Computed values

formula  space group  system  method  remark  result
rhombohedral Mg2Pb3S5  R-3m, #166  under uniaxial strain of -2% in the [1-100] direction  r2SCAN  without LO-TO splitting  highest Γ-point phonon frequency 329 cm^-1
rhombohedral Cs4BeAs2  R-3m, #166  -  LDA  -  average volume per atom 39.0 Å³/atom